Simulation summary

| Compound | Space group | System | Theory | Calculated E_g [eV] |
|---|---|---|---|---|
| orthorhombic InGa2P2Sb | Imm2, No. 44 | lattice parameters set to InGa2As2Sb values | r²SCAN+rVV10 | 0.00 |